First-principles data

Within r2SCAN+rVV10, monoclinic S4 Ti1 W1 (space group Cm, no. 8) is found to have a density of 5.33 g/cm³, an energy above competing phases of 37 meV/atom, a cohesive energy of 5.45 eV/atom and a states at Fermi level of 0.10 per eV per atom.
rhombohedral Nd1 Sb1 Ti5 (space group R3m, no. 160) was studied in r²SCAN, where its density equals 5.49 g/cm³, its energy above competing phases equals 254 meV/atom and its states at Fermi level equals 0.79 per eV per atom.
Within r²SCAN, Ni6CoMn8O23F (space group P1) is found to have a density of 5.71 g/cm³, an energy above competing phases of 28 meV/atom and a cohesive energy of 4.96 eV/atom.
C49-titanium disilicide (nonmagnetic calculation) was studied in r²SCAN, where its density equals 4.07 g/cm³, its cohesive energy equals 5.22 eV/atom and its states at Fermi level equals 0.24 per eV per atom. In the lab, TiSi2 (C49, Cmcm) shows a density of 3.9 g/cm³.
Within r²SCAN, monoclinic Ca1 Sb1 Si2 (space group P2<sub>1</sub>/m, no. 11) is found to have a density of 3.47 g/cm³, an energy above competing phases of 67 meV/atom, a cohesive energy of 3.97 eV/atom and a states at Fermi level of 0.11 per eV per atom.
orthorhombic ordered W<sub>0.5</sub>Mo<sub>0.5</sub> (space group Cmmm, no. 65) was studied in r²SCAN, where its density equals 14.72 g/cm³, its energy above competing phases equals 7 meV/atom, its cohesive energy equals 6.80 eV/atom and its states at Fermi level equals 0.46 per eV per atom.
orthorhombic Mg1 Ni1 O4 Ru1 (space group Imma, no. 74) was studied in r2SCAN+U, where its density equals 5.40 g/cm³ and its energy above competing phases equals 54 meV/atom.
trigonal Li3 Na1 S4 Sr2 (space group P3m1, no. 156) was studied in r2SCAN+rVV10, where its density equals 2.70 g/cm³, its energy above competing phases equals 45 meV/atom and its cohesive energy equals 4.05 eV/atom.
Within r2SCAN+rVV10, monoclinic B2 S2 Se1 (space group C2, no. 5) is found to have a density of 3.02 g/cm³, an energy above competing phases of 35 meV/atom and a cohesive energy of 4.65 eV/atom.
Within r²SCAN, monoclinic Ag2 Cu2 Fe5 Na1 Se10 (space group P2, no. 3) is found to have a density of 4.72 g/cm³, an energy above competing phases of 15 meV/atom and a cohesive energy of 3.59 eV/atom.
Within r2SCAN+rVV10, triclinic Te5 Ti4 (space group P-1, no. 2) (nonmagnetic calculation) is found to have a density of 6.51 g/cm³, a cohesive energy of 4.39 eV/atom and a states at Fermi level of 0.968 per eV per atom.
triclinic MgSO<sub>3</sub>·5H<sub>2</sub>O (space group P1, no. 1) was studied in r2SCAN+rVV10, where its density equals 2.00 g/cm³, its energy above competing phases equals 32 meV/atom and its cohesive energy equals 3.87 eV/atom.
Within r²SCAN, rhombohedral S2 Se7 Ti6 (space group R-3, no. 148) is found to have a density of 4.85 g/cm³, an energy above competing phases of 67 meV/atom and a cohesive energy of 4.81 eV/atom.
Within r2SCAN+U+rVV10, hexagonal Co1 Hf1 O6 Sn1 (space group P6<sub>3</sub>22, no. 182) is found to have a density of 7.55 g/cm³ and an energy above competing phases of 220 meV/atom.
rhombohedral yttrium scandate (space group R-3, no. 148) was studied in r²SCAN, where its density equals 4.63 g/cm³, its energy above competing phases equals 61 meV/atom and its cohesive energy equals 7.14 eV/atom. In the lab, YScO3 (perovskite, Pnma) shows a density of 4.931 g/cm³ (from unit-cell volume).
Within r²SCAN, monoclinic Ag1 Nb1 O4 Pd1 (space group C2, no. 5) is found to have a density of 6.80 g/cm³, an energy above competing phases of 74 meV/atom and a cohesive energy of 5.13 eV/atom.
Within r²SCAN, tetragonal Ba3 Cu2 O5 (space group P4/mmm, no. 123) is found to have a density of 6.28 g/cm³, an energy above competing phases of 165 meV/atom and a cohesive energy of 4.70 eV/atom.
Within r²SCAN, orthorhombic Cu1 Hf1 Rb1 S3 (space group Cmcm, no. 63) is found to have a density of 5.23 g/cm³, an energy above competing phases of -97 meV/atom and a cohesive energy of 4.79 eV/atom.
Within r²SCAN, orthorhombic La2 Mg1 Se6 Zr1 (space group Pnnm, no. 58) (nonmagnetic calculation) is found to have a density of 5.86 g/cm³ and a cohesive energy of 4.93 eV/atom.
Within r2SCAN+rVV10, orthorhombic Ce1 Nb2 Sb4 (space group Pbcm, no. 57) is found to have a density of 7.67 g/cm³, an energy above competing phases of 127 meV/atom, a cohesive energy of 4.67 eV/atom and a states at Fermi level of 0.47 per eV per atom.
orthorhombic monocalcium aluminate (space group Cmcm, no. 63) was studied in r²SCAN, where its density equals 3.95 g/cm³, its energy above competing phases equals 91 meV/atom and its cohesive energy equals 6.18 eV/atom. Experiment gives CaAl2O4 (monoclinic, P21/c) a density of 2.98 g/cm³ (298 K).
rhombohedral Co2 F12 Nb1 Zr1 (space group R-3, no. 148) was studied in r2SCAN+U+rVV10, where its density equals 4.14 g/cm³ and its energy above competing phases equals 44 meV/atom.
cubic Fe5 Rh8 Si3 (space group Pm-3m, no. 221) was studied in r²SCAN, where its density equals 9.46 g/cm³, its energy above competing phases equals 61 meV/atom, its cohesive energy equals 5.51 eV/atom and its states at Fermi level equals 0.88 per eV per atom.
rhombohedral Al1 Lu2 N9 Sc6 (space group R-3, no. 148) was studied in HSE, where its density equals 6.20 g/cm³ and its energy above competing phases equals 103 meV/atom.